Calculated properties

gaseous Te(NMe2)(OH)⁻, doublet, anion of: (dimethylamido)(hydroxo)tellurium
functional: ωB97X-D3(BJ)
ZPE: 2.530 eV

Ga(NH2)⁺ + F + 2e⁻ channel in electron ionization of gaseous GaF(NH2)
functional: CCSD(T)//ωB97X-D3(BJ)
remark: not checked against measurements
minimum energy thermochemically required for the reaction at 0 K: 12.09 eV

β-Si3N4, Sb replacing N, 3-fold Si-coordinated N site, mean distance 1.74 Å, total magnetic moment 1 μB for q = +1 and 0 μB for q = 0
functional: r2SCAN meta-GGA
remark: it has rearranged away from the named sites; one charge is never the lowest (negative U); such barriers missed their lab check, and real ones can be far lower
ΔE_b for e⁻ capture (Marcus), initial charge state +1: 1.48 eV
Marcus barrier for hole capture in charge state 0: 0.00 eV

amorphous SiO2 with 4.1 OH per nm², (cyclopentadienyl)tris(dimethylamido)hafnium adsorbed on a full inhibitor layer of acetic acid (bound by AcOH + OH* → C2H3O2* + H2O; 3.4 per nm²), less one molecule per cell,, 1.45 nm² cell, gas at 10 Pa
functional: transition-state theory on ωB97M-V//r2SCAN+rVV10
remark: not checked against measurements; one patch of a glass that a learned potential made; the slab has a lower form; with estimated vibrations
log10(equilibrium coverage) of the molecularly adsorbed species at 250 °C, as a fraction of sites and with reactions neglected: -6.3

H–B pair (neutral atoms, isolated), lowest state identified, spin-unrestricted SCF
functional: scalar-relativistic r2SCAN
number of spin-up minus spin-down electrons with the atoms 0.25 Å apart: 0.00
number of spin-up minus spin-down electrons with the atoms 0.3 Å apart: 0.00
number of spin-up minus spin-down electrons with the atoms 0.35 Å apart: 0.00
number of spin-up minus spin-down electrons with the atoms 0.4 Å apart: 0.00
number of spin-up minus spin-down electrons with the atoms 0.45 Å apart: 0.00
number of spin-up minus spin-down electrons with the atoms 0.5 Å apart: 0.00

the reaction CH3F* → CH3* + F* on Al/Ni-terminated NiAl(110)
functional: r2SCAN+rVV10//rev-vdW-DF2
remark: not checked against measurements
reaction energy at infinite separation of the adsorbed species: -1.24 eV

Sc-O bond breaking by H2O2(aq), without O-O scission, in Sc2O3 modeled as a Sc(OH)2(H2O)-OSc(OH)2(H2O) cluster, 3 extra explicit H2O, [etchant] = 1 M, incoming ligand coordinates to the metal first
functional: PBE0-D3(BJ)/SMD//B3LYP-D4
remark: this method missed its lab check; the change with temperature is unreliable; the metal has fewer neighbors than in many solids, so may react far more easily than its film; the metal may hold too few waters; ωB97M-V's barriers on metals are below measured ones; forms with a further bridge, which can be much lower, were left out
base-10 logarithm of the per-bond Eyring rate in s⁻¹ at 80 °C and an etchant concentration of 1 mol L⁻¹: 7.2

CoSi2 [Fm-3m], freestanding 1.88 nm thick membrane with (110) surface orientation, made, 10-layer slab at 300 K, current in the [1-10] direction
functional: RPBE on rescaled r2SCAN geometries
remark: not checked against measurements
ballistic Landauer conductance per unit width at μ − E_F = -0.2 eV: 16.5 G₀/nm
ballistic Landauer conductance per unit width at μ − E_F = -0.1 eV: 15.7 G₀/nm
ballistic Landauer conductance per unit width at μ − E_F = +0.1 eV: 15.7 G₀/nm
ballistic Landauer conductance per unit width at μ − E_F = +0.2 eV: 15.2 G₀/nm

bare C54-TiSi2(001), pyridine adsorbed, 1.57 nm² cell
functional: transition-state theory on optB88-vdW//r2SCAN+rVV10
remark: not checked against measurements; the slab has a lower form
molecular desorption activation energy from the local Arrhenius slope at 250 °C: 1.38 eV
150 °C rate constant for desorption as the intact molecule, as log10(k/s⁻¹): 1.5
250 °C rate constant for desorption as the intact molecule, as log10(k/s⁻¹): 4.6
350 °C rate constant for desorption as the intact molecule, as log10(k/s⁻¹): 6.8
450 °C rate constant for desorption as the intact molecule, as log10(k/s⁻¹): 8.3

Mo [Im-3m], substitutional Cd
functional: RPBE + defect scattering theory
residual resistivity per atomic percent in the dilute limit: 5.80 μΩ cm per at.%

substitutional Si on the Ta site in amorphous Ta2N, avg. over sites
functional: PBEsol on r2SCAN geometries
remark: not checked against measurements; a learned potential made the glass; some hops don't start from their lowest state; sites were chosen for an easy hop of the host's atom
ΔE‡ for the hop into a neighboring Ta vacancy: 0.27 eV

Sb-doped 4H-SiC (P6₃mc, 1.56% of C sites substituted, 7.6×10²⁰ cm⁻³), neutral dopant in a periodic supercell, hexagonal site with 4 Si neighbors, undoped r2SCAN lattice parameters, 3m site symmetry, without SOC
functional: HSE06 on r2SCAN geometries
remark: not checked against measurements; another form is close in energy, and other methods may prefer it; the valence band edge is ill-defined
valence band edge shift due to doping (lowest split component): -0.205 eV
spectral weight of the lowest sublevel of the split valence band edge: 53 %
doping-induced shift of the second-lowest sublevel of the split valence band edge: 0.340 eV
weight of the second-lowest split VBM level in the spectral function: 43 %